Simulation summary

MnPoO₃ [Pnma]; r2SCAN+U; mean atomic volume 13.1 A^3/atom
Sc₁₀ZrO₂N₁₀ [C2/m]; DFT (r2SCAN); mean atomic volume 11.8 A^3/atom
MnSnVO₆ [P2₁2₁2]; r2SCAN+U+rVV10 (remark: the magnetic order is undecided); total magnetic moment per atom 0.44 Bohr magnetons per atom
Ir₂FeGa [P4₂/mmc]; DFT (r2SCAN) (remark: not an altermagnet); transport spin polarization for the optimal current direction 0.00 %; largest altermagnetic splitting between spin-up and spin-down bands 0.00 eV; mean altermagnetic spin-splitting energy ⟨ΔE⟩ 0.000 eV